DFT results

Within MACE-MPA-0 (machine-learned potential), Ba6In2ON in Fm-3m is found to have a shear modulus (Hill average) of 10.72 GPa, a Young's modulus (Hill average) of 28.80 GPa, a highest zone-centre vibration of the computed cell of 229.4 cm⁻¹, a Poisson's ratio (Hill average) of 0.343, a longitudinal speed of sound in a polycrystal of 2.948 km/s and a transverse speed of sound in a polycrystal of 1.440 km/s. Within PET-MAD-S 1.6 (machine-learned potential), ScTi2N3 in P-3m1 is found to have a shear modulus (Hill average) of 170.2 GPa, a Young's modulus (Hill average) of 413.6 GPa, an elastic constant C11 of 459.6 GPa, an elastic constant C12 of 130.7 GPa, an elastic constant C13 of 138.5 GPa and an elastic constant C33 of 440.6 GPa. Within PET-OMAD-S (machine-learned potential), CsScSe2 in R-3m is found to have a shear modulus (Hill average) of 25.48 GPa, a Young's modulus (Hill average) of 63.51 GPa, an elastic constant C11 of 71.90 GPa, an elastic constant C12 of 21.86 GPa, an elastic constant C13 of 25.01 GPa and an elastic constant C33 of 91.15 GPa. BaCoIn3 in Pm-3m was studied in SOGGA, where its shear modulus (Hill average) equals 37.58 GPa, its Young's modulus (Hill average) equals 94.70 GPa, its elastic constant C11 equals 158.6 GPa, its elastic constant C12 equals 19.31 GPa, its elastic constant C44 equals 24.22 GPa and its Poisson's ratio (Hill average) equals 0.260. TaMoN2 in Pmm2 was studied in MACE-MPA-0 (machine-learned potential), where its shear modulus (Hill average) equals 157.9 GPa, its Young's modulus (Hill average) equals 420.8 GPa, its Poisson's ratio (Hill average) equals 0.332, its longitudinal speed of sound in a polycrystal equals 7.214 km/s, its transverse speed of sound in a polycrystal equals 3.616 km/s and its elastic Debye temperature equals 551.8 K. MgPdAgIn in F-43m was studied in MACE-MPA-0 (machine-learned potential), where its shear modulus (Hill average) equals 23.56 GPa, its Young's modulus (Hill average) equals 64.65 GPa, its elastic constant C11 equals 94.99 GPa, its elastic constant C12 equals 78.94 GPa, its elastic constant C44 equals 46.59 GPa and its Poisson's ratio (Hill average) equals 0.372. WRu3Cu2 in P4/mmm was studied in PET-OMAD-S (machine-learned potential), where its shear modulus (Hill average) equals 87.84 GPa, its Young's modulus (Hill average) equals 235.0 GPa, its elastic constant C11 equals 359.0 GPa, its elastic constant C12 equals 184.6 GPa, its elastic constant C13 equals 209.1 GPa and its elastic constant C33 equals 264.3 GPa. LiIn2PS2 in I-4m2 was studied in PET-OMat-S (machine-learned potential), where its shear modulus (Hill average) equals 21.59 GPa, its Young's modulus (Hill average) equals 55.27 GPa, its elastic constant C11 equals 86.83 GPa, its elastic constant C12 equals 18.30 GPa, its elastic constant C13 equals 30.86 GPa and its elastic constant C33 equals 50.09 GPa. Within PET-OMat-S (machine-learned potential), Ca4Fe in Pm-3m is found to have a shear modulus (Hill average) of 15.57 GPa, a Young's modulus (Hill average) of 38.06 GPa, an elastic constant C11 of 54.72 GPa, an elastic constant C12 of 6.90 GPa, an elastic constant C44 of 11.60 GPa and a Poisson's ratio (Hill average) of 0.222. Within PBEsol, LaYV2O8 in I-4m2 is found to have a shear modulus (Hill average) of 41.67 GPa, a Young's modulus (Hill average) of 112.5 GPa, a highest zone-centre vibration of the computed cell of 892.5 cm⁻¹, an energy of mixing from LaVO4 and YVO4 in the I41/amd structure of 15.92 meV/atom, a Poisson's ratio (Hill average) of 0.350 and a longitudinal speed of sound in a polycrystal of 6.318 km/s. HfPdGe in F-43m was studied in PET-OMat-S (machine-learned potential), where its shear modulus (Hill average) equals 53.54 GPa, its Young's modulus (Hill average) equals 141.1 GPa, its elastic constant C11 equals 178.1 GPa, its elastic constant C12 equals 104.9 GPa, its elastic constant C44 equals 69.09 GPa and its Poisson's ratio (Hill average) equals 0.318. InAl2P2N in I-4m2 was studied in PET-OMat-S (machine-learned potential), where its shear modulus (Hill average) equals 43.75 GPa, its Young's modulus (Hill average) equals 113.2 GPa, its elastic constant C11 equals 164.3 GPa, its elastic constant C12 equals 52.73 GPa, its elastic constant C13 equals 72.14 GPa and its elastic constant C33 equals 109.7 GPa. Within MACE-MPA-0 (machine-learned potential), LaNiSn2Ge in I4mm is found to have a shear modulus (Hill average) of 25.06 GPa, a Young's modulus (Hill average) of 67.07 GPa, an elastic constant C11 of 112.0 GPa, an elastic constant C12 of 49.09 GPa, an elastic constant C13 of 48.69 GPa and an elastic constant C33 of 105.0 GPa. Within PET-OMAD-S (machine-learned potential), Ga2AlPN2 in Imm2 is found to have a shear modulus (Hill average) of 65.69 GPa, a Young's modulus (Hill average) of 169.7 GPa, a Poisson's ratio (Hill average) of 0.292, a Vickers hardness (empirical estimate) of 9.919 GPa, a longitudinal speed of sound in a polycrystal of 7.013 km/s and a transverse speed of sound in a polycrystal of 3.802 km/s. Within PET-OMat-S (machine-learned potential), MgZn2WN4 in I-42m is found to have a shear modulus (Hill average) of 59.92 GPa, a Young's modulus (Hill average) of 156.1 GPa, an elastic constant C11 of 191.6 GPa, an elastic constant C12 of 102.7 GPa, an elastic constant C13 of 106.0 GPa and an elastic constant C33 of 172.9 GPa. Within SevenNet-l3i5 (machine-learned potential), In2GaAlSb3P in Cm is found to have a shear modulus (Hill average) of 19.20 GPa, a Young's modulus (Hill average) of 50.33 GPa, a highest zone-centre vibration of the computed cell of 307.4 cm⁻¹, a Poisson's ratio (Hill average) of 0.310, a Vickers hardness (empirical estimate) of 2.900 GPa and a longitudinal speed of sound in a polycrystal of 3.781 km/s. Within PET-OMat-S (machine-learned potential), In3Ga2AlAs6 in Pmm2 is found to have a shear modulus (Hill average) of 30.47 GPa, a Young's modulus (Hill average) of 76.93 GPa, a Poisson's ratio (Hill average) of 0.262, a Vickers hardness (empirical estimate) of 4.601 GPa, a longitudinal speed of sound in a polycrystal of 4.348 km/s and a transverse speed of sound in a polycrystal of 2.468 km/s. Within Stillinger-Weber (force field), Zn4Se3Te in R3m is found to have a shear modulus (Hill average) of 31.90 GPa, a Young's modulus (Hill average) of 83.91 GPa, an elastic constant C11 of 140.7 GPa, an elastic constant C12 of 63.38 GPa, an elastic constant C13 of 45.59 GPa and an elastic constant C33 of 104.3 GPa. Sc3GaPb in Pm-3m was studied in PBEsol, where its shear modulus (Hill average) equals 37.37 GPa, its Young's modulus (Hill average) equals 92.60 GPa, its elastic constant C11 equals 161.8 GPa, its elastic constant C12 equals 7.84 GPa, its elastic constant C44 equals 21.96 GPa and its Poisson's ratio (Hill average) equals 0.239. Within PBEsol, Na2CdO2 in I4/mmm is found to have a shear modulus (Hill average) of 18.25 GPa, a Young's modulus (Hill average) of 48.47 GPa, an elastic constant C11 of 76.50 GPa, an elastic constant C12 of 18.39 GPa and an elastic constant C13 of 22.03 GPa. Within PET-OMat-S (machine-learned potential), Sc2Te3 in P2_1/m is found to have a shear modulus (Hill average) of 19.84 GPa, a Young's modulus (Hill average) of 48.80 GPa, a Poisson's ratio (Hill average) of 0.230, a longitudinal speed of sound in a polycrystal of 3.327 km/s, a transverse speed of sound in a polycrystal of 1.970 km/s and an elastic Debye temperature of 207.4 K. TiTaW6 in Amm2 was studied in EAM (force field), where its shear modulus (Hill average) equals 125.7 GPa, its Young's modulus (Hill average) equals 323.4 GPa, its Poisson's ratio (Hill average) equals 0.287, its longitudinal speed of sound in a polycrystal equals 4.978 km/s, its transverse speed of sound in a polycrystal equals 2.721 km/s and its elastic Debye temperature equals 356.4 K. Within MACE-MPA-0 (machine-learned potential), Be2SiGeP3Sb in P1 is found to have a shear modulus (Hill average) of 42.48 GPa, a Young's modulus (Hill average) of 107.4 GPa, a highest zone-centre vibration of the computed cell of 525.1 cm⁻¹, an energy of mixing from Be2Ge2P3Sb and Be2Si2P3Sb in the C2 structure of -4.564 meV/atom, a Poisson's ratio (Hill average) of 0.265 and a longitudinal speed of sound in a polycrystal of 6.034 km/s. Within PET-OMAD-S (machine-learned potential), MgCd4SSe4 in Imm2 is found to have a shear modulus (Hill average) of 15.07 GPa, a Young's modulus (Hill average) of 41.18 GPa, a Poisson's ratio (Hill average) of 0.367, a longitudinal speed of sound in a polycrystal of 3.761 km/s, a transverse speed of sound in a polycrystal of 1.726 km/s and an elastic Debye temperature of 193.0 K. Zn5Ag in P4/mmm was studied in MACE-MPA-0 (machine-learned potential) (remark: doubtful: the cell is unstable against strain in DFT), where its shear modulus (Hill average) equals 16.00 GPa, its Young's modulus (Hill average) equals 44.53 GPa, its elastic constant C11 equals 99.99 GPa, its elastic constant C12 equals 54.67 GPa, its elastic constant C13 equals 54.55 GPa and its elastic constant C33 equals 87.92 GPa. WMoPt2 in Cmmm was studied in PET-OMAD-S (machine-learned potential), where its shear modulus (Hill average) equals 155.0 GPa, its Young's modulus (Hill average) equals 395.6 GPa, its Poisson's ratio (Hill average) equals 0.277, its longitudinal speed of sound in a polycrystal equals 5.193 km/s, its transverse speed of sound in a polycrystal equals 2.886 km/s and its elastic Debye temperature equals 388.5 K. Within SevenNet-0 (machine-learned potential), FePtCoNi5 in P4/mmm is found to have a shear modulus (Hill average) of 51.10 GPa, a Young's modulus (Hill average) of 141.9 GPa, an elastic constant C11 of 255.1 GPa, an elastic constant C12 of 197.8 GPa, an elastic constant C13 of 197.3 GPa and an elastic constant C33 of 227.8 GPa. Pd2Co5NiGe4 in Fmm2 was studied in r2SCAN (remark: doubtful), where its shear modulus (Hill average) equals 38.73 GPa, its Young's modulus (Hill average) equals 107.5 GPa, its Poisson's ratio (Hill average) equals 0.387, its longitudinal speed of sound in a polycrystal equals 4.826 km/s, its transverse speed of sound in a polycrystal equals 2.071 km/s and its elastic Debye temperature equals 295.4 K. antiperovskite Sc3SnC was studied in PET-OMAD-S (machine-learned potential), where its shear modulus (Hill average) equals 82.94 GPa, its Young's modulus (Hill average) equals 196.2 GPa, its elastic constant C11 equals 231.7 GPa, its elastic constant C12 equals 38.98 GPa, its elastic constant C44 equals 75.04 GPa and its highest zone-centre vibration of the computed cell equals 547.1 cm⁻¹. Within PET-OMAD-S (machine-learned potential), La2BiAs in R-3m is found to have a shear modulus (Hill average) of 15.71 GPa, a Young's modulus (Hill average) of 42.80 GPa, an elastic constant C11 of 72.45 GPa, an elastic constant C12 of 34.08 GPa, an elastic constant C13 of 47.76 GPa and an elastic constant C33 of 61.50 GPa. Within PET-OMat-S (machine-learned potential), half-Heusler HfNiPb is found to have a shear modulus (Hill average) of 65.78 GPa, a Young's modulus (Hill average) of 166.6 GPa, an elastic constant C11 of 221.5 GPa, an elastic constant C12 of 67.27 GPa, an elastic constant C44 of 59.15 GPa and a Poisson's ratio (Hill average) of 0.266. Within PET-OMat-S+D3(BJ) (machine-learned potential), Rb4SnGe3Sb2Bi2 in Cm is found to have a shear modulus (Hill average) of 13.16 GPa, a Young's modulus (Hill average) of 33.42 GPa, a highest zone-centre vibration of the computed cell of 204.8 cm⁻¹, an energy of mixing from Rb2Sn2SbBi and Rb2Ge2SbBi in the P3m1 structure of 5.575 meV/atom, a Poisson's ratio (Hill average) of 0.270 and a longitudinal speed of sound in a polycrystal of 2.842 km/s.